Computed values

Q: What does r2SCAN give for the (100) surface of SrCuO₄ [P1̄, No. 2] (terminated by O over O, O and Sr)?
A: The outward displacement of the outermost O atoms relative to the slab centre is -0.53 Å.

Task: estimate the r2SCAN result for Sc₆AsS₅ [C2/m, No. 12].
Answer: volume 18.1 A^3/atom

Task: estimate the r2SCAN result for the (001) surface of SnYF₇ [P2₁, No. 4] (terminated by F over 2 F).
Answer: outward displacement of the outermost F atoms relative to the slab centre 0.07 Å

Q: What does r2SCAN give for the (101̄) surface of AlScLa₂S₆ [P2₁/c, No. 14] (terminated by S over S and S)?
A: The outward displacement of the outermost S atoms relative to the slab centre is -0.10 Å.

Task: estimate the r2SCAN with HSE06 band edges result for a lithium atom occupying a calcium lattice site (Li(Ca)) in CaSc₂O₄ (calcium scandate) [Fd3̄m, No. 227].
Answer: emission FWHM at 300 K for electron capture in charge state 0 0.71 eV

Task: estimate the r2SCAN result for the (101̄2) surface of VS (vanadium monosulfide) [P6₃/mmc, No. 194] (terminated by S over 2 V).
Answer: position of filled surface states above the valence band edge 0.16 eV, bulk CBM minus lowest unoccupied surface-state energy 0.44 eV and direction-averaged surface stress (tensile positive) 1.5 N/m

Q: What does r2SCAN+rVV10 give for the (101̄1) surface of CrTlTe₂ [P3̄m1, No. 164] (terminated by half a plane of Tl over Te)?
A: The direction-averaged surface stress (tensile positive) is 0.9 N/m.

Q: What does r2SCAN give for In₂Ag₉Ca [R3̄m, No. 166]?
A: The formation energy per atom is -0.07 eV atom⁻¹.

Task: estimate the HSE06 result for the (101̄1) surface of Sr₃Se₂S [P3̄m1, No. 164] (terminated by half a plane of Sr over Se, Sr and S, from the bulk band edges).
Answer: IP 4.67 eV

Q: What does r2SCAN give for the (011̄5) surface of Ru₃Zr₂Sb₂ [R3m, No. 160] (terminated by Sb over Ru)?
A: The workfunction is 4.17 eV.

Q: What does r2SCAN+rVV10 with HSE06 band edges give for interstitial antimony (Sbᵢ) in ordered In₀.₅Al₀.₅Sb [R3m, No. 160] (at the allowed chemical potentials that minimize its formation energy)?
A: The defect formation energy ΔHD,q (q = +1, EF = EV) is 2.50 eV, the defect formation energy ΔHD,q (q = 0, EF = EV) is 2.82 eV, the defect formation energy ΔHD,q (q = -1, EF = EV) is 3.39 eV and the defect formation energy ΔHD,q (q = -2, EF = EV) is 5.24 eV.

Task: estimate the r2SCAN result for the (113) surface of La2IrIn8 [P4/mmm] (ending in 2 In over LaIn).
Answer: workfunction 3.76 eV

Q: What does r2SCAN+rVV10 with HSE06 band edges give for an aluminum atom occupying a magnesium lattice site (Al(Mg)) in ordered Mg₀.₂₅Cd₀.₅Zn₀.₂₅Se [I4̄, No. 82] (at the allowed chemical potentials that minimize its formation energy)?
A: The defect formation energy ΔHD,q (q = +1, EF = EV) is -1.66 eV and the defect formation energy ΔHD,q (q = 0, EF = EV) is 0.55 eV.

Task: estimate the r2SCAN result for a neutral silicon monovacancy (V(Si)) in ordered NiGe₀.₅Si₀.₅ [Pmn2₁, No. 31] (Si-rich).
Answer: unrelaxed E_form 2.13 eV and change in net magnetisation 0.0 μ_B

Task: estimate the r2SCAN result for Ag2HgSiS4 [Pmn21].
Answer: volume 22.4 A^3/atom

Task: estimate the r2SCAN with HSE06 band edges result for lanthanum on the zirconium site (La(Zr)) in La₂Zr₂O₇ (lanthanum zirconate) [C2/m, No. 12] (at the allowed chemical potentials that minimize its formation energy).
Answer: formation energy ΔEf with the Fermi level at the center of the bandgap 0.68 eV

Q: What does HSE06 give for the (1̄11) surface of TeO₂ (tellurium dioxide) [P1̄, No. 2] (terminated by O over O and TeO₂, from the bulk band edges)?
A: The electron affinity χ is 2.68 eV.

Q: What does r2SCAN give for the (010) surface of Nb₂Te₃O₁₁ [P2₁2₁2, No. 18] (terminated by O over Te, from the bulk band edges)?
A: The IP is 7.64 eV.

Q: What does HSE06 give for the (112̄3) surface of YAB (yttrium aluminum borate) [R32, No. 155] (terminated by O over 2 O, from the bulk band edges)?
A: The electron affinity χ is 1.13 eV.

Task: estimate the r2SCAN+rVV10 result for the (100) surface of C₁₀H₈ClMnN₃O₂ [P1̄, No. 2] (terminated by 2 H over H).
Answer: surface energy 0.12 J m-2

Q: What does r2SCAN give for the (001) surface of Mn3As [Cmcm] (ending in Mn3As over Mn3As)?
A: The surface energy is 1.15 J m-2.

Task: estimate the r2SCAN+rVV10 with HSE06 band edges result for Sm on the In site in Li2In2SiSe6 [Cc] (site at 0.34 0.07 0.01, multiplicity 4, Wyckoff letter a) (remark: 4f levels left out).
Answer: ε(+1/0) − Ev 0.25 eV and Ec − ε(+1/0) 2.20 eV

Q: What does r2SCAN with HSE06 band edges give for a lanthanum atom occupying a calcium lattice site (La(Ca)) in BaCa₂C₂O₆F₂ [Cmcm, No. 63]?
A: The ε(+1/-1) − Ev is 4.66 eV and the Ec − ε(+1/-1) is 2.12 eV.

Q: What does r2SCAN give for the (100) surface of HfMo2 [Fd-3m] (ending in half a plane of Mo over Hf)?
A: The surface energy is 2.94 J m-2.

Q: What does r2SCAN give for ilmenite-type zinc metagermanate [R3̄, No. 148]?
A: The formation energy per atom is -1.76 eV atom⁻¹.

Q: What does r2SCAN with HSE06 band edges give for an oxygen monovacancy (V(O)) in SrMoO₄ (strontium molybdate) [P2₁/c, No. 14] (crystallographic site 4e, x/a = 0.12, y/b = 0.65, z/c = 0.61)?
A: The 0–0 transition energy for hole capture starting from charge state +1 is 3.95 eV, the dFC (hole capture, initial charge state +1) is 0.99 eV, the ⟨ħω⟩ (h⁺ capture, initial q = +1) is 71 meV, the classical activation barrier to radiationless hole capture at a centre of charge +1 is 2.21 eV, the luminescence peak if a centre of charge +1 captures a hole radiatively is 2.96 eV and the emission linewidth at 300 K for hole capture by the +1 charge state is 0.67 eV.

Task: estimate the HSE06 result for Al on Ge's site next to As on Ge's site in rutile GeO2 [P42/mnm].
Answer: pairing energy (EF at the VBM, positive if bound) 0.21 eV, pairing energy (EF at midgap, positive if bound) 0.45 eV, pairing energy (EF at the CBM, positive if bound) 0.20 eV and pairing energy (neutral defects, positive if bound) 3.95 eV

Q: What does r2SCAN give for the (111) surface of Ga₃Ir [P4₂/mnm, No. 136] (terminated by Ga over half a plane of Ga and 2 Ga)?
A: The outward displacement of the outermost Ga atoms relative to the slab centre is 0.07 Å.

Q: What does HSE06 give for the (130) surface of AuLaBaTe₃ [Cmcm, No. 63] (terminated by Au over BaTe, from the bulk band edges)?
A: The IP is 4.31 eV.

Task: estimate the r2SCAN result for a neutral molybdenum monovacancy (V(Mo)) in cubic double perovskite MoCaBa₂O₆ (Mo-rich).
Answer: formation enthalpy 15.29 eV

Q: What does r2SCAN+rVV10 with HSE06 band edges give for germanium on the lanthanum site (Ge(La)) in CuLa₃GeSe₇ [P6₃, No. 173] (remark: further charges may be stable)?
A: The ε(0/-1) − Ev is 0.10 eV and the Ec − ε(0/-1) is 2.04 eV.

Task: estimate the r2SCAN with HSE06 band edges result for interstitial strontium (Srᵢ) in SrTiO₃ (STO) [Imma, No. 74] (at the allowed chemical potentials that minimize its formation energy) (remark: By its imaginary polar vibration the perfect crystal would distort at 0 K, and these numbers are for the undistorted form).
Answer: defect formation energy ΔHD,q (q = +2, EF = EV) 0.07 eV, defect formation energy ΔHD,q (q = +1, EF = EV) 3.45 eV and defect formation energy ΔHD,q (q = 0, EF = EV) 6.83 eV